Sn2TiSe4S2 in C2/m / rVV10 / formation energy -0.6 eV/atom